Simulation summary

| Crystal | Functional | Remark | Result |
|---|---|---|---|
| a-Ge₁₂As₁₁Te₄₂.₄S₃₄.₆ | a learned potential | - | mass density (ρ) 4.305 g/cc; atom density 31.58 atoms/nm³; mean coordination number 2.458 |
| amorphous As15Se85 | HSE06 | a learned potential made the glass | calculated electronic gap not counting tail states 2.14 eV |